| Crystal | Space group | System | Theory | Result |
|---|---|---|---|---|
| GaN | - | (B_Ga–Be_Ga) defect complex, charge 0, spin 1/2, about Cs symmetry, nucleus: Ga with 4 N at 1.95 Å, 4.5 Å from the atom with the most spin, mean of 2 alike | PBEsol on HSE06 geometries | ⁶⁹Ga quadrupolar coupling constant C_Q 1.98 MHz; spin density integrated over the atom's Voronoi cell 0.001 electrons |
| Mo | Im-3m, cubic | periodically ordered alloy containing 1 Sn_Mo per 16 Mo lattice sites, uncharged Mo15Sn ordered cell, symmetry Pm-3m, pulled along [100] under uniaxial stress | PBEsol | σ_true at 1% tensile strain 3.14 GPa; σ_true at 2.5% tensile strain 7.50 GPa; σ_true at 5% tensile strain 13.8 GPa; σ_true at 7.5% tensile strain 18.7 GPa; σ_true at 10% tensile strain 21.9 GPa; σ_true at 12.5% tensile strain 22.8 GPa |